Computed values

AuAl2 (Fm-3m), Be diffusion via vacancies, substitutional on the Al site, paired with V_Al by RPBE on r2SCAN geometries (remark: not checked against measurements; activation energies built on it missed their lab check) -> migration barrier (in all three dimensions) 0.98 eV, top of the highest hop in which the guest moves (above the lowest guest-vacancy pair) 0.98 eV
an N vacancy with added O near the interface of Si3N4 on the polar faces of Al0.25Ga0.75N, 3.9 Å into the Al0.25Ga0.75N from interface 1, the metal face, (0001), of Al0.25Ga0.75N against Si3N4 by r2SCAN (remark: one site in one model; not checked against measurements) -> binding energy (positive if bound) relative to a free O atom (charge +1 before and after) 8.14 eV, binding energy (positive if bound) relative to a free O atom (Fermi level at the VBM of Al0.25Ga0.75N) 7.98 eV, binding energy (positive if bound) relative to a free O atom (Fermi level at mid-gap of Al0.25Ga0.75N) 8.14 eV, binding energy (positive if bound) relative to a free O atom (Fermi level at the CBM of Al0.25Ga0.75N) 7.38 eV
C (Fd-3m), substitutional Mg adjacent to a H interstitial defect (Mg_{C}–H_{i}), total magnetization (μB): 2 for q = +1, 1 for q = 0 by DD-r2SCAN (remark: such values missed their lab check) -> relaxation energy (charge +1, from the geometry of charge 0) 0.17 eV, Huang Rhys factor (charge +1, from the geometry of charge 0) 2.9, effective phonon energy (charge +1, along the +1/0 configuration coordinate) 60 meV, relaxation energy (charge 0, from the geometry of charge +1) 0.20 eV, Huang Rhys factor (charge 0, from the geometry of charge +1) 2.7, effective phonon energy (charge 0, along the +1/0 configuration coordinate) 73 meV
Si0.5Ge0.5(001)/SiO2 heterostructure with the Si0.5Ge0.5 epitaxially strained to Si, O atom (bonded to 2 Si at 1.63 to 1.64 Å with an angle of 134°; 4.0 Å from the defect's centre; 2.6 Å into the amorphous SiO2 from the interface) at an O vacancy (charge 0; 5.6 Å into the amorphous SiO2 from the interface) in a stack by HSE06 (remark: one small model of the interface; the alloy is an ordered stand-in) -> intrinsic-atomic-orbital (IAO) charge of O (ground state) -0.92 e
a-GaZnO (Ga:Zn = 5:1), O atom (bonded to 3 Ga; 2.81 Å from the defect) at an O vacancy (charge 0; the missing O was bonded to 3 Ga; nearest metals Ga at 1.4 Å, Ga at 1.6 Å, Ga at 2.6 Å, Ga at 3.3 Å and Ga at 3.3 Å) by r2SCAN (remark: not checked against measurements; a learned potential made the glass; includes a lasting rearrangement of the glass; with the core hole its sign may differ) -> initial-state O 1s binding-energy shift (relative to its element's mean in the defect-free film) 0.37 eV, initial-state O 1s binding-energy shift (relative to the same atom without the defect) -0.15 eV
a-In2O3, In atom (neighbours O at 2.08, 2.10, 2.11, 2.21 and 2.22 Å; nearest metal In at 3.31 Å; 2.68 Å from the defect) at interstitial H (charge +1; as a hydroxyl; nearest metals In at 2.7 Å, In at 2.7 Å, In at 2.7 Å, In at 3.2 Å and In at 3.8 Å) by LAK ΔSCF on r2SCAN geometries (remark: not checked against measurements; a learned potential made the glass; the structure isn't a minimum in HSE06; without the cell's charged background, about 0.2 eV higher per unit of positive charge) -> core-level In 3d binding-energy shift (relative to its element's mean in the defect-free film) 0.40 eV
diamond cubic Si (Fd-3m), Bi on Si's site next to Te on Si's site, charge 0, spin 1/2, about C3v symmetry, nucleus: Si with 4 Si at 2.35 to 2.36 Å, 3.87 Å from the atom with the most spin, mean of 3 alike by r2SCAN on HSE06 geometries (remark: probably depends on the cell's size; the isotropic part lacks core polarization) -> isotropic ²⁹Si hyperfine coupling a -7.12 MHz, axial ²⁹Si hyperfine coupling b (A∥ = a + 2b) -0.94 MHz
2H-AlN, substitutional C impurity at the N site adjacent to a substitutional Si impurity at the Al site (CN–SiAl), charge +1, spin 1/2, about Cs symmetry, nucleus: Al with 3 N at 1.87 to 1.91 Å and 1 C at 1.99 Å, 1.99 Å from the atom with the most spin, mean of 2 alike by PBEsol on HSE06 geometries -> quadrupole coupling eQVzz/h of ²⁷Al 4.01 MHz, net spin on the atom (in its Voronoi cell) 0.012 electrons
OH⁻/N(CH3)4⁺ etching of the Ge-H bond of the Ge(SiH3)3-H cluster (model for SiGe) in water, 3 additional explicit water molecules, 1 M preassociated etchant, direct pathway without adduct formation by PBE0-D3(BJ)/SMD//B3LYP-D4 (remark: this method missed its lab check; in ωB97M-V/SMD it lies below a neighboring minimum, so is no barrier from that side) -> Gibbs energy of the second transition state relative to the separated reactants (H transfer, 25 °C) 108.4 kJ/mol
a-InGaO (In:Ga = 1:2), O atom (bonded to 1 In and 2 Ga; 3.38 Å from the defect) at an O vacancy (charge 0; the missing O was bonded to 2 In and 1 Ga; nearest metals Ga at 1.4 Å, In at 2.1 Å, In at 2.5 Å, Ga at 2.9 Å and Ga at 3.3 Å) by r2SCAN (remark: not checked against measurements; a learned potential made the glass; with the core hole its sign may differ) -> initial-state O 1s binding-energy shift (relative to its element's mean in the defect-free film) -0.48 eV, initial-state O 1s binding-energy shift (relative to the same atom without the defect) 0.09 eV
α-cristobalite SiO2(101) surface with 4.9 single silanol groups per nm², C atom (in C6H18N3Zr; bonded to 2 H, N and C; one of 2 alike) of the adsorbed product of the step O-Zr(NEtMe)3* + NH3 → O-Zr(NH2)(NEtMe)2* + HNEtMe (earlier: Zr(NEtMe)4 binds at O-H and loses NEtMe as HNEtMe), adsorbate coverage of 0.61 per nm² by PBEsol ΔSCF on r2SCAN+rVV10 geometries (remark: its lab check passed, but had no case like this; the product may have lower forms) -> core-level C 1s binding energy (from the vacuum level of the adsorbate-free surface, calibrated to one measured line) 290.70 eV
aqueous-phase reaction SiF3-SiF3 + OH⁻ (Si–Si cleavage, Si cluster model), associative pathway, 3 additional explicit waters, etchant concentration 1 mol/L by ωB97M-V/SMD//B3LYP-D4 (remark: this method missed its lab check) -> Gibbs energy of the reactant complex relative to the separated reactants (25 °C) 32.0 kJ/mol, Gibbs energy of the first transition state relative to the separated reactants (Si-O forms and H transfer, 25 °C) 35.5 kJ/mol, Gibbs energy of the first intermediate relative to the separated reactants (adduct, 25 °C) -118.5 kJ/mol, Gibbs energy of the second transition state relative to the separated reactants (Si-Si breaks, 25 °C) -86.0 kJ/mol, Gibbs energy of the second intermediate relative to the separated reactants (with the bond broken and a new group on the center, 25 °C) -96.7 kJ/mol, Gibbs energy of the third intermediate relative to the separated reactants (with the bond broken and a new group on the center, 25 °C) -100.3 kJ/mol
elementary step Zn(C2H5)2* → Zn(C2H5)* + C2H5* on Mo(110) at an F precoverage of 10.7 nm⁻², surface cell area 1.12 nm² by harmonic transition-state theory on r2SCAN+rVV10//rev-vdW-DF2 (remark: the same calculation in rev-vdW-DF2 missed its lab check on clean surfaces' barriers; the layer rearranges into a higher form than its reference, and a lower one may exist; an adsorbed state may be short-lived; the layer has a lower arrangement that the search missed; no saddle, as the path falls straight to the products; may be too fast, as any rise to the separated fragments isn't counted) -> log10 of the forward rate constant in s⁻¹ (200 °C) 10.6, log10 of the forward rate constant in s⁻¹ (300 °C) 10.9, log10 of the forward rate constant in s⁻¹ (400 °C) 11.1
m-HfO2, substitutional Si impurity at the Hf site adjacent to a substitutional Y impurity at the Hf site (SiHf–YHf), defect charge of -1 by r2SCAN -> Bader charge of O (one atom 2.8 Å from the defect's centre, the higher in value of 2 sorts there) -1.31 e, Bader charge of O (one atom 2.9 Å from the defect's centre) -1.30 e, Bader charge of O (one atom 3.1 Å from the defect's centre) -1.30 e, Bader charge of O (one atom 3.3 Å from the defect's centre) -1.37 e, Bader charge of O (one atom 3.5 Å from the defect's centre) -1.51 e, Bader charge of O (one atom 3.8 Å from the defect's centre) -1.36 e
Ge (Fd-3m), ordered alloy with B substituting for 1 of 16 Ge atoms, F-43m Ge15B cell, zero net charge, (111)[11-2] shear deformation with all other strains free to relax by r2SCAN -> strain energy (at 1.4% shear strain) 0.6 meV/atom, strain energy (at 3.5% shear strain) 3.5 meV/atom, strain energy (at 7% shear strain) 13.5 meV/atom, strain energy (at 10.5% shear strain) 29.5 meV/atom, strain energy (at 14% shear strain) 51.2 meV/atom, strain energy (at 17.5% shear strain) 77.7 meV/atom
tin at the Σ5 [001](310) symmetrical tilt grain boundary in fcc iridium, sitting substitutionally on Ir positions, solute excess counted as 1.07 solute atoms per nm² by PBEsol + SOC + Landauer transport (remark: the same calculation in r2SCAN missed its lab check on pure metals' clean boundaries; may not be converged) -> specific resistance added to the clean boundary's -0.002 fΩ m², specific resistance 0.824 fΩ m², mean electron reflection probability 61.7 %, Landauer conductance per area 0.7485 ×10¹⁵ S/m²